A neutral N monovacancy (VN) (next to 3 Ga and 1 In) in In2Ga4N5As (P3, #143) (36-atom host supercell, chemical potentials taken from the elemental phases) was studied in SevenNet-l3i5+D3(BJ) (machine-learned potential), where its ΔE_f equals 2.27 eV.
EuCdSn (P63mc, #186) was studied in v2-sregTM, where its spin polarisation near the Fermi level equals 95.17 % and its maximum local spin moment equals 6.535 μ_B.
Within optB88-vdW, a neutral Pt vacancy (site 2 of 3) in Ba2Pt4NiGe3 (P-4m2) (30-atom cell) is found to have an electronic density of states near the Fermi level (within about 0.4 eV) of 0.753 states/eV per atom.
InGeTe3 (010) (P21/m, #11) (10.6-Å-thick slab) was studied in GGA-PBEsol, where its mean nearest-neighbour distance equals 2.761 Å, its height difference between the highest and lowest nuclei in the film equals 9.064 Å and its smallest interatomic separation equals 2.683 Å.
A Rh-on-Ca substitution (RhCa) in cubic CaSiO3 perovskite (Pm-3m, #221) (1/8 substitution) was studied in HSE06 (remark: doubtful: it includes the strain energy of another functional's geometry), where its energy of substitution equals 8.03 eV.
The (100) surface of LaTaGe (P4/nmm) (4.0 Å film) was studied in GGA-PBEsol, where its WF equals 3.15 eV.
Ti2InN MAX phase was studied in SevenNet-l3i5 (machine-learned potential), where its formation energy per atom equals -1.12 eV/atom.
Within optPBE-vdW, LaRh2CoB (P2/m, #10) is found to have an electronic density of states near the Fermi level (within about 0.4 eV) of 0.591 states/eV per atom, a spin polarisation near the Fermi level of -47.26 % and a maximum local spin moment of 0.685 μ_B.
The (110) surface of YZn2Ge2 (Cmcm) (7.8 Å film) was studied in HSEsol, where its WF equals 4.24 eV.
Within GGA-PBEsol, Cd2SSe (Pmm2, #25) is found to have an a of 4.214 Å, a unit-cell edge length b of 12.67 Å and a cell parameter along the c axis of 5.947 Å.
A neutral H vacancy (site 2 of 2) in NaAcFeH6 (P3m1) (27-atom cell) was studied in GGA-PBEsol, where its M_tot per cell equals 1 μ_B and its maximum local spin moment equals 0.420 μ_B.
Nb3Ru (Fm-3m, #225) was studied in MS0, where its electronic density of states near the Fermi level (within about 0.4 eV) equals 0.617 states/eV per atom.
ZrNi5B2 (Immm, #71) was studied in r²SCAN, where its formation energy per atom equals -0.46 eV/atom.
Within SevenNet-0 (machine-learned potential), a neutral Y-on-Bi antisite in K2YBiS4 (P2/m) (32-atom cell, from the pure elements) is found to have a ΔE_f of -4.40 eV.
Within r²SCAN, a neutral Ti monovacancy (VTi) (site 3 of 4) in Ti7CN6 (C2/m, #12) (supercell of 42 atoms) is found to have an electronic density of states near the Fermi level (within about 0.4 eV) of 0.320 states/eV per atom.
A neutral Sn vacancy (next to 4 Si) in Sn2GeSi9 (P1) (24-atom cell, from the pure elements) was studied in GGA-PBEsol (remark: doubtful), where its ΔE_f equals 2.81 eV.
A Sn-on-Pd substitution (SnPd) (next to 2 Pd and 8 Ti) in Ti3Pd5 (P4/mmm, #123) (1/20 substitution) was studied in SevenNet-l3i5 (machine-learned potential), where its energy of substitution equals 0.40 eV.
InGaB2As4 (010) (P1, #1) (3.7-Å-thick slab) was studied in r²SCAN, where its surface energy equals 0.46 J/m2.
Within MS-B86bl, a neutral Sb interstitial (Sb_i) in NiAu2Sb6 (P-31m, #162) (27-atom host supercell, chemical potentials taken from the elemental phases) (remark: doubtful: it includes the strain energy of another functional's geometry) is found to have a ΔE_f of 0.63 eV.
Within r²SCAN, Zr6Ti12O (0001) (R-3m, #166) (9.6-Å-thick slab) is found to have a surface energy of 2.08 J/m2.
ZrMnGe2 (100) (P4/nmm, #129) (11.2-Å-thick slab) was studied in r2SCAN+rVV10 (remark: doubtful: it includes the strain energy of another functional's geometry), where its surface energy equals 1.93 J/m2.
Zr3Au2In (P4/mmm, #123) was studied in vdW-DF3-opt2, where its electronic density of states near the Fermi level (within about 0.4 eV) equals 0.919 states/eV per atom.
A neutral Mo monovacancy (VMo) in WMoSi2 (P4mm, #99) (supercell of 32 atoms) was studied in r²SCAN, where its average outward breathing displacement of the defect's nearest neighbours equals -0.036 Å and its largest displacement magnitude among host-lattice atoms equals 0.123 Å.
Within DSH, CaGa2SiN4 (I-42m, #121) is found to have a calculated largest energy gap near the Fermi level of 3.644 eV and a calculated E_LUMO − E_HOMO of 3.644 eV.